Simulation summary

| Crystal | Symmetry | Theory | dE_g/d ln V of the lowest direct gap (HSE06) [eV] |
|---|---|---|---|
| CsVN2 | Fd-3m | HSE06 under pressure (with r2SCAN's cells and pressures) | -2.22 |
| Cs2Zn3SiP4 | C222 | HSE06 | -1.62 |
| SrLiN | P42/mmc, no. 131 | HSE06 under pressure (with r2SCAN's cells and pressures) | -2.99 |
| VBaN2 | Cmce, no. 64 | HSE06 under pressure (with r2SCAN's cells and pressures) | 0.67 |
| lithium tetracyanoborate (LiBC4N4) | P-43m, no. 215 | HSE06 under pressure (with r2SCAN's cells and pressures) | 0.24 |